Computed values

When Nb2TiMgPb4O12 [Pmm2, orthorhombic] is calculated with DFT-r2SCAN, the mean Pb Bader volume is 19.9 Å3, the mean Mg Bader volume is 4.6 Å3, the mean Ti Bader volume is 7.1 Å3, the mean Nb Bader volume is 9.0 Å3 and the mean O Bader volume is 12.9 Å3.
When Ni9TiSb2 [P4/mmm, tetragonal] is calculated with DFT-r2SCAN, the mean Ti Bader volume is 8.9 Å3, the mean Ni Bader volume is 11.7 Å3 and the mean Sb Bader volume is 16.2 Å3.
When CoScSi2 [Cmcm, orthorhombic] is calculated with DFT-r2SCAN, the mean Sc Bader volume is 10.2 Å3, the mean Co Bader volume is 13.7 Å3 and the mean Si Bader volume is 15.5 Å3.
When Pd6TiMg5 [Cmmm, orthorhombic] is calculated with DFT-r2SCAN, the mean Mg Bader volume is 5.5 Å3, the mean Ti Bader volume is 10.1 Å3 and the mean Pd Bader volume is 25.2 Å3.
When Sn4PtIr3Mg2 [P-4m2, tetragonal] is calculated with DFT-r2SCAN, the mean Mg Bader volume is 7.9 Å3, the mean Pt Bader volume is 23.5 Å3, the mean Ir Bader volume is 28.2 Å3 and the mean Sn Bader volume is 20.1 Å3.
When Ni2YbGe [P63/mmc, hexagonal] is calculated with DFT-r2SCAN, the mean Yb Bader volume is 16.4 Å3, the mean Ni Bader volume is 15.3 Å3 and the mean Ge Bader volume is 18.7 Å3.
We ran DFT-r2SCAN on Rh3LaSi2 [P6/mmm, hexagonal] and found that its mean La Bader volume is 20.2 Å3, its mean Rh Bader volume is 18.5 Å3 and its mean Si Bader volume is 12.0 Å3.
When Bi2IrCa [P4/nmm, tetragonal] is calculated with r2SCAN+rVV10, the mean Ca Bader volume is 13.8 Å3, the mean Ir Bader volume is 23.6 Å3 and the mean Bi Bader volume is 30.8 Å3.
When Ni2NbB2 [I4/mmm, tetragonal] is calculated with DFT-r2SCAN, the mean Nb Bader volume is 11.7 Å3, the mean Ni Bader volume is 9.9 Å3 and the mean B Bader volume is 8.4 Å3.
When Al2CuIr2MnV2 [P-4m2, tetragonal] is calculated with DFT-r2SCAN, the mean V Bader volume is 9.6 Å3, the mean Mn Bader volume is 12.3 Å3, the mean Ir Bader volume is 25.5 Å3, the mean Cu Bader volume is 13.2 Å3 and the mean Al Bader volume is 5.7 Å3.
When Ga5AgSe8 [P-42m, tetragonal] is calculated with r2SCAN+rVV10, the mean Ag Bader volume is 23.1 Å3, the mean Ga Bader volume is 14.7 Å3 and the mean Se Bader volume is 30.8 Å3.
We ran DFT-r2SCAN on KYTe2O6 [Pnma, orthorhombic] and found that its mean K Bader volume is 20.2 Å3, its mean Y Bader volume is 12.5 Å3, its mean Te Bader volume is 20.9 Å3 and its mean O Bader volume is 16.9 Å3.